1. Mo₆Nb in #166: MACE-MPA-0 (machine-learned potential) compression modulus 308 GPa
2. InRu₄Zr₅ in #123: r2SCAN compression modulus 155 GPa
3. Pb₂IrLiO₆ in #146: HSE06 compression modulus 75 GPa
4. FeBi₂MnO₆ in #148: MACE-MPA-0 (machine-learned potential) compression modulus 105 GPa